| Formula | Symmetry | System | Method | Theoretical VBM–CBM gap [eV] |
|---|---|---|---|---|
| AuGaSiSe4 | I-4 | - | HISS | 2.52 |
| LaCuAl3 | I4mm, No. 107 | lattice fixed to that of LaAuAl3 | optB88-vdW | 0.00 |